DFT results

* InGaZnO₄ (amorphous, low density, 5.53 g/cm³), O atom (bonded to 1 Ga and 2 Zn; 1.70 Å from the defect) at an O vacancy holding two H (charge +2; as one H on metal and a hydroxyl; the missing O was bonded to 2 In and 1 Zn; nearest metals In at 2.1 Å, In at 2.1 Å, Zn at 2.6 Å, Zn at 3.6 Å and Zn at 3.6 Å): HSE06 on r2SCAN geometries (remark: such values missed their lab check; a learned potential made the glass) quadrupole coupling C_Q of ¹⁷O 3.55 MHz